Simulation summary

Crystal & Space group & Case & Theory & Near-Fermi-level density of states (DOS, window half-width ≈ 0.4 eV) [states/eV per atom] \\
\hline
Ni$_{2}$Ag$_{2}$Cu$_{2}$Al$_{9}$ & P3m1 & neutral nickel-site vacancy (V$_\text{Ni}$) (site 2 of 2), 45-atom supercell & PBEsol & 0.242 \\